- V₄Ni₂P₃, (010) film, ~10 Å thick ({10-10} of the parent hexagonal lattice), outermost V replaced by W: HSE06 hybrid DFT calculated band gap 0.0 eV